* MgSc8In22TcS48 (space group No. 146): r²SCAN (remark: the magnetic order is undecided) maximum local magnetic moment 1.98 Bohr magnetons, μ_0M_s 0.02 T, energy gain of the FM state over the most stable alternative spin configuration 0.0 meV per magnetic atom
* Cu34Ga11Al6 (space group No. 160): GGA-PBEsol average volume per atom 13 Å³/atom
* (100) tetragonal indium monotelluride surface: r²SCAN γ_surf 0.2 J m⁻²
* Be2Ga2Al4O11 (space group No. 15): HSE bulk modulus calculated with the HSE06 hybrid functional 196 GPa, shear modulus calculated with the HSE06 hybrid functional 123 GPa, E (HSE06) 305 GPa
* BaCuP (space group No. 194): r²SCAN formation enthalpy -0.9 eV per atom
* (201) Nb3W2Si3C surface (space group No. 12): r²SCAN+rVV10 γ_surf 2.8 J m⁻²
* Co4NiPt4 (space group No. 63): r²SCAN bulk modulus B 203 GPa
* YTa(BF4)2F6 (space group No. 89): r²SCAN average volume per atom 17 Å³/atom
* Ti5CuSb3 (space group P63/mcm), interstitial O: r²SCAN binding energy Eb of one inserted O atom 2.41 eV, ΔV_rel(O_i) 10.6 Å3, O-induced change in net cell magnetic moment (one atom added) 0.00 Bohr magnetons
* Cd3BeTe4 (space group P63mc): r²SCAN+rVV10 modulus of rigidity 17 GPa, E-modulus 46 GPa
* AgBe2AlTe4 (space group No. 82): r²SCAN+rVV10 D_calc 5.30 g/cc, energy above the lowest-energy combination of other phases 30 meV per atom, cohesive energy of the solid 3.49 eV per atom
* ZnFe2(SeO3)4 (space group No. 7): r²SCAN+U formation enthalpy -1.2 eV per atom